Compound & Symmetry & Functional & Real part of the dielectric function at 633 nm & Optical dielectric constant (imaginary part, 633 nm) \\
\hline
IrNb$_5$Ta$_6$ & Immm & r²SCAN & -4.5 & 20 \\
AuIr$_4$La$_8$ & R$\bar{3}$m & r²SCAN & -3.4 & 11 \\
ZnRh$_2$Mo & P4/mmm & r²SCAN & 0.98 & 28 \\
TaNi4Ga & C2/m & r²SCAN & 5.3 & 17 \\
Ga$_2$Au$_8$Cu$_3$ & P2/m & r²SCAN & -17 & 7.5 \\
V$_2$NiS$_4$ & Fd$\bar{3}$m & r²SCAN & 7.0 & 8.8 \\
Sr2Pd5As2 & P4/mmm & r²SCAN & 1.3 & 11 \\
Al$_7$AgCa$_2$ & P4mm & r²SCAN & 2.9 & 35 \\
Hf$_3$AlN$_2$ & P6$_3$/mmc & r²SCAN & -1.2 & 37 \\
Cu$_2$Sr$_3$Ge$_3$ & Cmcm & r²SCAN & 5.5 & 14 \\
Sc5CP2 & Pbam & r²SCAN & 2.8 & 8.9 \\
Au$_5$PdMg$_6$ & Immm & r²SCAN & -26 & 15 \\
MoNb & P4/nmm & r²SCAN & -3.9 & 27 \\
Sr2CuAu6Al & C2/m & r²SCAN & -7.2 & 15 \\
NiBaSi & P4/nmm & r2SCAN+rVV10 & -1.0 & 8.3 \\
Zn$_3$Au$_2$Pd & P4/mmm & r²SCAN & -16 & 3.3 \\
PdCo & Pmma & r²SCAN & -11 & 25 \\
SnGa$_2$Au$_2$Sr & P$\bar{3}$m1 & r²SCAN & -16 & 20 \\
FeLu$_2$B$_6$ & Pbam & r²SCAN & 8.5 & 20 \\
SnGaZr$_4$N$_2$ & P$\bar{6}$m2 & r²SCAN & 3.9 & 20 \\
ZrTe$_4$ & P4/mcc & r2SCAN+rVV10 & 12 & 12 \\
Sr2Pd2Sn3 & C2/m & r²SCAN & -2.0 & 16 \\
ScPtAl2 & Cmcm & r²SCAN & -2.7 & 19 \\
VTa$_2$C$_2$ & R$\bar{3}$m & r²SCAN & 5.4 & 19 \\
SnZnPdRu & Pmmm & r²SCAN & 0.78 & 14 \\
Pd$_{20}$La$_3$Ge$_6$ & Fm$\bar{3}$m & r²SCAN & -2.2 & 14 \\
Cd$_2$Eu$_5$Sb$_5$F & Cmcm & r2SCAN+rVV10 & 12 & 5.3 \\
Sn$_2$Ca$_5$ & Cccm & r²SCAN & 7.4 & 24 \\
In$_3$CuPd$_{12}$ & P4/mmm & r²SCAN & -8.4 & 20 \\
Pt8Si & I4/mmm & r²SCAN & -11 & 24 \\
Zn$_{15}$Cu$_2$Sr$_2$ & R$\bar{3}$m & r²SCAN & -13 & 20 \\
InNi$_4$U & F$\bar{4}$3m & r²SCAN & 4.7 & 20 \\